First-principles data

Compound & Symmetry & Case & Method & Remark & Result \\
\hline
1T-palladium diselenide & P$\bar{3}$m1 & external pressure of 4 GPa & HSE06+D3(BJ) & - & near-Fermi-level density of states (DOS, window half-width ≈ 0.2 eV) 0.308 states/eV per atom; Fermi velocity averaged over the Fermi surface 5.673 10⁵ m/s \\
ZrCo$_{2}$P$_{2}$ & I4/mmm & - & HSE12 & - & near-Fermi-level density of states (DOS, window half-width ≈ 0.2 eV) 0.219 states/eV per atom; spin polarisation near the Fermi level -21.97 %; highest spin magnetic moment among all atomic sites 0.987 Bohr magnetons \\
Al2Si2O7 & C2/m & - & MACE-MPA-0 (machine-learned potential) & - & G$_{H}$ 61.88 GPa; Young's modulus (Voigt–Reuss–Hill average) 165.7 GPa; maximum phonon frequency at Γ (simulation cell) 1221 cm^-1; ν$_{VRH}$ 0.339; isotropic aggregate V$_{P}$ 8.740 km/s; polycrystalline transverse sound velocity 4.314 km/s \\
B$_{4}$N$_{2}$PAs & P3m1 & - & r²SCAN & without LO-TO splitting & highest Γ-point phonon frequency 1041 cm^-1 \\